Simulation summary

Na$_{4}$Ra$_{3}$P$_{4}$ (No. 71) by r2SCAN+rVV10 -> electron effective mass along [010] 0.25 m₀, electron effective mass along a 0.51 m₀, electron effective mass along c 37 m₀